According to GGA-PBEsol, intermetallic La<sub>3</sub>RhIn<sub>3</sub>Sn<sub>2</sub> [No. 189] (remark: without LO-TO splitting) has a highest zone-center phonon of 156 cm⁻¹.
According to PET-OMat-S (machine-learned potential), MoNi5 [P-62m] (remark: without LO-TO splitting) has a highest zone-center phonon of 287 cm⁻¹.
At the MACE-MPA-0 (machine-learned potential) level, intermetallic V<sub>9</sub>Cu [No. 65] (remark: without LO-TO splitting) shows a highest zone-center phonon of 261 cm⁻¹.
At the GGA-PBEsol level, BaSr2Ca3 [P4/mmm] (remark: without LO-TO splitting) shows a highest zone-center phonon of 139 cm⁻¹.
At the EAM (force field) level, intermetallic Co<sub>5</sub>CuAl<sub>6</sub> [No. 65] (remark: without LO-TO splitting) shows a highest zone-center phonon of 333 cm⁻¹.
At the GGA-PBEsol level, intermetallic RuIrPd [No. 156] (remark: without LO-TO splitting) shows a highest zone-center phonon of 255 cm⁻¹.
According to GGA-PBEsol, intermetallic Ta<sub>4</sub>W<sub>5</sub> [No. 164] (remark: without LO-TO splitting) has a highest zone-center phonon of 200 cm⁻¹.
At the GGA-PBEsol level, Sc2TiNbGe2 [P-4m2] (remark: without LO-TO splitting) shows a highest zone-center phonon of 309 cm⁻¹.
According to SevenNet-0+D3(BJ) (machine-learned potential), MgHgS<sub>2</sub> (magnesium mercury sulfide) [No. 26] (remark: without LO-TO splitting) has a highest zone-center phonon of 336 cm⁻¹.
According to rigid-ion Morse (force field), Co2Ge3O8 [C2/m] (remark: without LO-TO splitting) has a highest zone-center phonon of 894 cm⁻¹.
According to GGA-PBEsol, intermetallic ZrIrNiAl [No. 216] (remark: without LO-TO splitting) has a highest zone-center phonon of 280 cm⁻¹.
At the GGA-PBEsol level, ZnMoN2 [P63/mmc] (remark: without LO-TO splitting) shows a highest zone-center phonon of 724 cm⁻¹.